Calculated properties

amorphous mixed oxide of indium, gallium and zinc in the atomic proportions 1:2:1, O atom (neighbours Ga at 1.83 Å (which has 3 O), Ga at 1.90 Å (4 O), Zn at 2.04 Å (4 O); 2.46 Å from the defect) at an O vacancy holding two H (charge 0; as two H on metals; the missing O was bonded to 1 In, 2 Ga and 1 Zn; nearest metals Ga at 1.8 Å, Ga at 2.1 Å, In at 2.1 Å, Zn at 2.6 Å and Zn at 3.6 Å)
functional: HSE06 ΔSCF on r²SCAN geometries
remark: not checked against measurements; a learned potential made the glass
ΔBE(O 1s) relative to the O mean in the defect-free film: -0.49 eV

amorphous mixed oxide of indium, gallium and zinc in the atomic proportions 2:2:1, Ga atom (bonded to 4 O at 1.84 to 1.87 Å) (the higher in coupling of 2 such), melt-quench model no. 5, without defects
functional: HSE06 on r²SCAN geometries
remark: such values missed their lab check; a learned potential made the glass
nuclear quadrupole coupling constant C_Q of ⁷¹Ga: 10.0 MHz

amorphous InGaZnO4, O atom (bonded to 3 In and 1 Zn; 2.80 Å from the defect) at an O vacancy (charge +2; the missing O was bonded to 3 In and 1 Ga; nearest metals In at 2.2 Å, Ga at 2.4 Å, In at 2.4 Å, In at 2.6 Å and Ga at 3.4 Å)
functional: r²SCAN
remark: such values missed their lab check; a learned potential made the glass
C_Q(¹⁷O): 3.38 MHz
quadrupolar asymmetry parameter η_Q: 0.39

methylated amorphous SiO2 with 2.8 × 10¹⁴ Si-CH3/cm² and 1.4 × 10¹⁴ OH/cm² (SiOCH model), hexafluoroacetylacetone (enol) adsorbed, 1.45 nm² supercell
functional: ωB97M-V//r²SCAN+rVV10
remark: not checked against measurements; one patch of a glass that a learned potential made; the slab may have a lower form
non-dissociative adsorption energy (negative if bound): -0.88 eV

interstitial Cl in amorphous In-Zn oxide (In:Zn = 1:3), at a site where it rests at charge -1 as a chloride ion, with Cl bonded to Zn at 2.42 Å, Zn at 2.48 Å, Zn at 2.49 Å, Zn at 2.65 Å, Fermi level at the conduction band minimum, against ½Cl2
functional: HSE06 (relaxed in HSE06)
remark: a learned potential made the glass; not checked against measurements; one site in one model
defect formation energy, q = -1: -0.14 eV

amorphous mixed oxide of indium, gallium and zinc in the atomic proportions 1:1:2, Ga atom (bonded to 4 O at 1.81 to 1.88 Å), melt-quench model no. 3, without defects
functional: LAK on r²SCAN geometries
remark: such values missed their lab check; a learned potential made the glass
nuclear quadrupole coupling constant C_Q of ⁷¹Ga: 16.4 MHz

anation of aqueous [Ni(H2O)6]²⁺ by I⁻ yielding [NiI(H2O)5]⁺ + H2O
functional: ωB97M-V/C-PCM//B3LYP-D4 with no outer waters
remark: the same calculation in ωB97M-V/SMD missed its lab check
base-10 logarithm of the binding constant K at 25 °C: 4.0

amorphous WO3 with 4.1 × 10¹⁴ OH/cm² (model of W native oxide), reaction O-H* + Ru(tmm)(CO)3 → O-Ru(CO)3(tmm·H)* (Ru(tmm)(CO)3 = tricarbonyl(trimethylenemethane)ruthenium) at a full inhibitor layer of (dimethylamino)trimethylsilane (bound by SiMe3(NMe2) + H* → SiC3H9* + C2H7N; 2.7 per nm²), 1.46 nm² slab cell, gas phase at 10 Pa
functional: transition-state theory on HSE06-D3(BJ)//r²SCAN+rVV10
remark: not checked against measurements; a higher saddle may lie on the way; one patch of a glass that a learned potential made; with estimated vibrations
Arrhenius activation energy of the surface reaction starting from the adsorbed state at 250 °C: 3.11 eV
log10 k_fwd (k_fwd in s⁻¹, adsorbed reactant) at 250 °C: -16.9
log10(k_−1/s⁻¹) for the reverse step at 250 °C: 12.2
log10 of forward reaction events per site per second at 250 °C, disregarding the reverse reaction: -26.5

indium gallium oxide (amorphous, 1 In per 1 Ga), O atom (bonded to 1 In and 3 Ga; 2.66 Å from the defect) at an O vacancy holding two H (charge 0; as two H on metals; the missing O was bonded to 1 In and 2 Ga; nearest metals Ga at 1.8 Å, In at 2.1 Å, Ga at 2.9 Å, Ga at 3.0 Å and Ga at 3.3 Å)
functional: r²SCAN
remark: not checked against measurements; a learned potential made the glass; includes a lasting rearrangement of the glass; with the core hole its sign may differ
initial-state O 1s binding energy relative to the average for oxygen in the defect-free film: -0.06 eV
initial-state ΔBE(O 1s) vs. the same atom without the defect: -0.06 eV

freestanding (001)-oriented tetragonal Hf0.5Zr0.5O2 (P42/nmc) thin film with a thickness of 6 cation layers, indexed with a = 3.6 Å, b = 3.6 Å, c = 5.2 Å, alternating Hf/Zr planes, (2×1) surface cell, unpassivated
functional: r²SCAN+rVV10
remark: the same calculation in HSE06 missed its lab check; it may have no barrier to the lower form; only metastable; the k-mesh can miss a band edge
IP (bulk VBM, average of both sides): 8.22 eV

aqueous cleavage of the Ge-F bond of [GeF5-F]²⁻ by acid hydrolysis with H3O⁺, 3 additional explicit water molecules, 1 M etchant, dissociative pathway
functional: ωB97M-V/C-PCM//B3LYP-D4
remark: this method missed its lab check
activation free energy at 25 °C (largest rise from the reactants or any earlier minimum): 53.3 kJ mol⁻¹
log10 k (Eyring, per bond, k in s⁻¹, 25 °C, 1 M etchant): 3.4

amorphous HfO2 with 6.7 F/nm², ligand transfer F* + SOCl2 → Cl* + SOFCl, which hands Cl to a top Hf atom (originally bonded to 5 F and 1 O), 1.19 nm² surface cell
functional: r²SCAN+rVV10
remark: one patch of a glass that a learned potential made; the surface is metastable, as it has a lower form
transition-state Bader charge of the reacting Hf atom: 2.79 e
transition-state Bader charge of the reacting F atom: -0.71 e
transition-state Bader charge of the reacting S atom: 1.86 e
transition-state Bader charge of the reacting Cl atom: -0.48 e

the gas-phase reaction Fe(MeCp)2 → Fe(MeCp) + MeCp
functional: a collision-limit estimate on ωB97M(2)//PBE0-D3(BJ)
remark: not checked against measurements; far from the other functionals; a ground state's spin is unsure
upper bound on log10(k∞/s⁻¹) at 200 °C: -46.1
upper bound on log10(k∞/s⁻¹) at 300 °C: -34.1
upper bound on log10(k∞/s⁻¹) at 400 °C: -25.7

the reaction SiF2* → SiF* + F* on Ni/Si-terminated NiSi(010) (axes b < a < c)
functional: harmonic transition-state theory on optB88-vdW//rev-vdW-DF2
remark: the same calculation in rev-vdW-DF2 missed its lab check on barriers
log₁₀ of the forward rate constant k_f (s⁻¹) at 200 °C: 9.8
log₁₀ of the forward rate constant k_f (s⁻¹) at 300 °C: 10.2
log₁₀ of the forward rate constant k_f (s⁻¹) at 400 °C: 10.5
log₁₀(k_−1/s⁻¹), reverse step, per site with θ = 1 for each reacting adsorbate, T = 300 °C: 7.1
log₁₀ of the surface reaction probability per collision from the gas phase at 300 °C: 0.0

Cu2O(100) (native Cu oxide model, 5.6 bridging OH/nm²) vs. methylated a-SiO2 (SiOCH model, 2.8 Si-CH3/nm² and 1.4 OH/nm²), initial uptake of bis(ethylcyclopentadienyl)ruthenium after the inhibitor butylphosphonic acid (100 Pa; a full layer wherever it stays), precursor supplied at 10 Pa
functional: transition-state theory on HSE06-D3(BJ)//r²SCAN+rVV10 (no better than guessing on published processes)
remark: r2SCAN+rVV10 missed its lab check on sticking probabilities; first steps on ideal surfaces, not a film's selectivity; one patch of a glass that a learned potential made; the slab may have a lower form; this approach missed its lab check on selectivity; uptake on oxidised Cu is rough
log10 of the uptake rate on oxidised Cu over that on SiOCH at 150 °C: -81.3
log10 of the uptake rate on oxidised Cu over that on SiOCH at 250 °C: -65.6
log10 of the uptake rate on oxidised Cu over that on SiOCH at 350 °C: -55.0

ZnCl + SiH3Cl abstraction channel of the gas-phase ZnCl2 + SiH3 reaction
functional: PW6B95-D3(BJ)//ωB97X-D3(BJ)
molar reaction enthalpy Δ_rH at T = 298 K: -33.6 kJ mol⁻¹

In1 P1, Ti-for-In substitution (Ti(In))
functional: r²SCAN+rVV10 with HSE06 band edges
remark: this method missed its lab check
maximum stable charge state, q_max: 1 e
lowest stable charge state: 0.00 e

P impurity at the fcc Ir Σ9 (221)[1-10] symmetric tilt GB, interstitial solute, 4.51×10¹⁴ atoms/cm²
functional: r²SCAN + Landauer transport
remark: this method missed its lab check on pure metals' clean boundaries; may not be converged
Δγ_GB (specific resistance change from the clean GB): 0.061 fΩ m²
specific resistance: 0.695 fΩ m²
mean electron reflectivity: 57.6 %
G/A (Landauer): 0.8287 ×10¹⁵ S/m²

clean Cu(111) surface, reaction [C6H4N3]* + Ru(EtCp)2 → EtCp* + [C6H4N3]Ru(EtCp)* (Ru(EtCp)2 = bis(ethylcyclopentadienyl)ruthenium) at a full inhibitor layer of benzotriazole (bound by benzotriazole → C6H4N3* + ½ H2; 4.7 per nm²), 1.48 nm² slab cell, gas phase at 10 Pa
functional: transition-state theory on rev-vdW-DF2//r²SCAN+rVV10
remark: not checked against measurements; a surface atom is drawn up, over an unknown barrier; from a constrained structure, not a true saddle; the final products' energy is unknown; with estimated vibrations
common logarithm of the net per-site reaction rate in s⁻¹ at 150 °C, competition from other reactions ignored: -69.9
common logarithm of the net per-site reaction rate in s⁻¹ at 250 °C, competition from other reactions ignored: -56.6
common logarithm of the net per-site reaction rate in s⁻¹ at 350 °C, competition from other reactions ignored: -47.6

gallium zinc oxide (amorphous, 1 Ga per 2 Zn), O atom (bonded to 1 Ga and 2 Zn; 2.79 Å from the defect) at an O vacancy holding one H (charge -1; as H on metal; the missing O was bonded to 2 Ga and 1 Zn; nearest metals Ga at 1.6 Å, Ga at 1.7 Å, Zn at 2.1 Å, Zn at 2.6 Å and Zn at 3.5 Å)
functional: HSE06 on r²SCAN geometries
remark: such values missed their lab check; a learned potential made the glass; metals trap two of the electrons, and in HSE06 such forms are almost never as stable as charge +1
C_Q(¹⁷O): 4.89 MHz

HfO2:Ca (Pca2₁, 3.12% cation-site substitution, 1.56% of O sites vacant for charge balance), (111) film with ε_xx = ε_yy = +3% in the film plane, one Hf31CaO63 SQS supercell, homogeneous reversal, former spacer layers carrying the polarization afterwards and former polar layers acting as spacers
functional: r²SCAN+rVV10
remark: this method missed its lab check; another path to the same state is lower; real films switch at far lower fields
homogeneous-switching coercive field from the path's steepest slope, forward: 11.4 MV/cm
ideal coercive field from the steepest point of the switching energy profile, backward: 10.6 MV/cm

splitting of the silicon–hydrogen bond of Si(OSiH3)(SiH3)2–H (a cluster mimicking the native oxide film on silicon) by OH⁻ in water, explicit solvation by 3 further H2O, 1 mol dm⁻³ etchant, by an associative mechanism
functional: ωB97M-V/C-PCM//B3LYP-D4
remark: this method missed its lab check; in ωB97M-V/SMD it lies below a neighboring minimum, so is no barrier from that side
ΔG at 25 °C from the separated reactants to the first transition state (Si–O bond formation with hydrogen transfer): 30.9 kJ mol⁻¹

Al3 N4 Y1 (space group Cm), B interstitial (B(i)), ordered alloy
functional: DD-RSH-CAM
remark: a lower state may be missing; the guest may have taken a host atom's site; this method missed its lab check
(3+/+) defect level above the top of the valence band: 3.02 eV
(3+/+) defect level below the bottom of the conduction band: 1.25 eV

the reaction CHNHCHC* → CCHNHC* + H* on Ni(111)
functional: rev-vdW-DF2
remark: not checked against measurements
ΔE_rxn (species adsorbed separately): -0.32 eV

amorphous In-Ga-Zn oxide (In:Ga:Zn = 4:2:3), O atom (bonded to 1 In and 2 Ga; 2.80 Å from the defect) at interstitial H (charge -1; as H on metal; nearest metals In at 1.8 Å, Ga at 2.3 Å, Ga at 2.7 Å, Zn at 2.8 Å and Zn at 3.0 Å)
functional: HSE06 on r²SCAN geometries
remark: such values missed their lab check; a learned potential made the glass; usually not the lowest form at this charge
C_Q(¹⁷O): 4.96 MHz

bond cleavage in isolated Ta(NH2)3⁻ giving Ta(NH2)2⁻ + NH2
functional: ωB97M-V//ωB97X-D3(BJ)
remark: not checked against measurements; more diffuse functions might bind the anion more; the ion is at best metastable
dissociation energy (T = 0 K): 3.93 eV

spinel NiCo2S4, r2SCAN lattice parameters and atomic positions
functional: PBEsol + Boltzmann transport with a constant mean free path
remark: the same calculation in r2SCAN missed its lab check
apparent carrier concentration from the magnitude of the mean Hall coefficient at 295 K: 0.999 ×10²² cm⁻³
μ_H/λ at 295 K (mean free path λ in nm): 2.53 cm2/V·s

isolated neutral Ca–Pb atom pair, lowest-energy electronic solution found, head-on encounter, energy as E_CM
functional: scalar-relativistic Hartree-Fock
remark: not checked against measurements; lacks spin-orbit coupling, which matters here
distance of closest approach at 1 eV: 2.407 angstrom
distance of closest approach at 3 eV: 2.215 angstrom
distance of closest approach at 10 eV: 1.880 angstrom
distance of closest approach at 30 eV: 1.535 angstrom
distance of closest approach at 100 eV: 1.184 angstrom

SiCl3OC(CH3)(CHC(CH3)(O))* → acac* + SiCl3* on the Si-terminated PtSi(011) surface (b < a < c), acac: acetylacetonate
functional: optB88-vdW//rev-vdW-DF2
remark: the same calculation in rev-vdW-DF2 missed its lab check; a lower, chelated state may have been missed; only an estimate, as no saddle converged
intrinsic activation energy of the surface step, from the adsorbed reactant: 1.33 eV

Si(100)-(2×1), with one H on each dimer atom, carrying the product of Si-H* + RuCpEt(CO)2 → Si-RuEt(CO)2* + CpH, reaction RuEt(CO)2* + H2 → RuH(CO)2* + C2H6 (with further changes of bonds), 1.18 nm² slab cell, gas phase at 10 Pa
functional: transition-state theory on optB88-vdW//r²SCAN+rVV10
remark: not checked against measurements; a lower path may exist; includes a rearrangement of the surface; other bonds change too
common logarithm of the net per-site reaction rate in s⁻¹ at 150 °C, competition from other reactions ignored: 0.4
common logarithm of the net per-site reaction rate in s⁻¹ at 250 °C, competition from other reactions ignored: 0.9
common logarithm of the net per-site reaction rate in s⁻¹ at 350 °C, competition from other reactions ignored: 1.2
common logarithm of the net per-site reaction rate in s⁻¹ at 450 °C, competition from other reactions ignored: 1.4

gaseous (di-sec-butylamino)silane (SiH3(NsBu2)), Si atom (bonded to 3 H and N), isolated-molecule calculation
functional: RPBE ΔSCF on r²SCAN+rVV10 geometries
Si 2p3/2 ionization potential (IP, relative to vacuum, aligned to one experimental line): 106.27 eV
Si 2p3/2 BE shift from Si with 4 bonded H neighbors in SiH4 vapor: -0.83 eV

the aqueous cleavage of the Ge-Ge bond of Ge(OH)3-GeH3 (a cluster model of germanium) by water, 3 further explicit waters, in pure water, associative path
functional: PBE0-D3(BJ)/SMD//B3LYP-D4
remark: this method missed its lab check
free energy of the pre-reaction complex with respect to the isolated reactants at 25 °C: 10.8 kJ mol⁻¹
ΔG of the first intermediate (adduct) vs. separated reactants at 25 °C: 84.1 kJ mol⁻¹
ΔG‡ of TS2 (Ge–Ge scission, 25 °C) measured from the separated reactants: 149.9 kJ mol⁻¹
free energy of intermediate 2, with the bond cleaved and a new group on the centre, relative to the isolated reactants at 25 °C: 147.6 kJ mol⁻¹
Gibbs free energy of TS3 (2 H transfers) relative to the separated reactants at 25 °C: 147.6 kJ mol⁻¹
Gibbs free energy of the product complex relative to the separated reactants at 25 °C: 25.7 kJ mol⁻¹